M06-SX gives CsZnSb [P63/mmc] a calculated smallest valence-to-conduction band gap at the same k-point of 0.956 eV.

HSE06+D3(BJ) gives Sn2PtS4Se2 [P3m1] a calculated smallest valence-to-conduction band gap at the same k-point of 2.138 eV.

GGA-PBEsol gives MgHfSiO5 [Cc, #9] (at 8 GPa) a calculated smallest valence-to-conduction band gap at the same k-point of 4.522 eV.

PBE0+SOC gives MgIn2SnAs4 [I-42m, #121] a calculated smallest valence-to-conduction band gap at the same k-point of 1.342 eV, a modulus of rigidity (Hill average) of 27.88 GPa, a Young's modulus (Voigt–Reuss–Hill average) of 71.85 GPa, a stiffness matrix element C11 of 81.23 GPa, a stiffness matrix element C12 of 44.17 GPa and a stiffness matrix element C13 of 44.58 GPa.